DFT results

r2SCAN+rVV10//rev-vdW-DF2 run on the reaction Ru(cymene)(tmm)* → Ru(cyclo[C(CH(CH3)2)CHCHC(CH2)CHCH])(tmm)* + H* on Ru(0001) precovered with 3.8 NH per nm², 1.59 nm² cell, cymene: p-cymene, tmm: trimethylenemethane (remark: the same calculation in rev-vdW-DF2 missed its lab check on clean surfaces' barriers; any barrier to entering the layer is left out) finished: transition-state energy relative to the gas-phase reactant = -1.14 eV
r2SCAN+rVV10//rev-vdW-DF2 run on decomposition of HCHO* into CH2* and O* over Rh(111) with MeCp preadsorbed at 1.9 × 10¹⁴ cm⁻², supercell area of 1.57 nm² (remark: the same calculation in rev-vdW-DF2 missed its lab check on clean surfaces' barriers; any barrier to entering the layer is left out; the slab's lower magnetic state isn't used) finished: transition-state energy relative to the gas-phase reactant = -0.22 eV